Computed values

* Li2GeWO6 (R3): r2SCAN formation energy -2.19 eV per atom